First-principles data

1. orthorhombic La₄CdNiO₄ [Cmmm, #65]: r²SCAN+rVV10 (remark: doubtful: the cell and its end members may not have kept one structure) enthalpy of mixing ΔH_mix from the I4/mmm end members La₂CdO₂ and La₂NiO₂ 17.27 meV/atom